| Formula | Symmetry | System | Functional | Result | measured |
|---|---|---|---|---|---|
| titanium niobium aluminum carbide Ti$_{3}$Nb$_{3}$Al$_{2}$C$_{4}$ | P$\bar{3}$m1 | - | DFT-PBEsol | unit-cell parameter a 3.083 Å; unit-cell parameter c 18.65 Å; density 5.670 g/cm^3; average nearest-neighbor distance ⟨d$_{NN}$⟩ 2.248 Å; shortest Ti–neighbor distance in the first coordination shell 2.076 Å; distance from Ti to its farthest first-shell neighbor 2.180 Å | - |
| gallium aluminum phosphide Ga$_{3}$Al$_{2}$P$_{5}$ | Cm | - | DFT (LDA) | unit-cell parameter a 12.70 Å; lattice constant b 3.830 Å; unit-cell parameter c 9.379 Å; density 3.496 g/cm^3; average nearest-neighbor distance ⟨d$_{NN}$⟩ 2.341 Å; lattice angle β of the conventional cell 119.5 degrees | - |
| indium nitride InN | - | (11$\bar{2}$0)-plane biaxial strain: -0.75% | DFT-PBEsol | unit-cell parameter a 3.525 Å; unit-cell parameter c 5.673 Å; density 6.957 g/cm^3; average nearest-neighbor distance ⟨d$_{NN}$⟩ 2.151 Å; shortest In–neighbor distance in the first coordination shell 2.151 Å; distance from In to its farthest first-shell neighbor 2.159 Å | unstrained InN (hexagonal, P63mc): density = 6.89 g/cm³; unstrained InN (wurtzite, P63mc): a = 3.54, c = 5.71 Å |
| intermetallic RhCuAl$_{2}$ | P4mm | (001)-plane biaxial strain: +2% | DFT-PBE | unit-cell parameter a 3.325 Å; unit-cell parameter c 5.200 Å; density 6.367 g/cm^3; average nearest-neighbor distance ⟨d$_{NN}$⟩ 2.567 Å; shortest Cu–neighbor distance in the first coordination shell 2.568 Å; distance from Cu to its farthest first-shell neighbor 2.817 Å | - |